Simulation summary

When Cr3Nb3C4 (P-3m1) (at 5 GPa) is calculated with DFT-PBEsol (remark: doubtful), the atomic volume is 11 Å^3/atom.

When HfTi$_2$CN$_2$ (P3m1, No. 156) (-1% biaxial strain in the (0001) plane) is calculated with DFT-PBE, the strain component in the direction normal to (0001) is 0.626 %.